DFT results

Nb4Ru (space group I4/m) by r2SCAN+SOC => density of states within about 0.2 eV of the Fermi level 0.636 states/eV per atom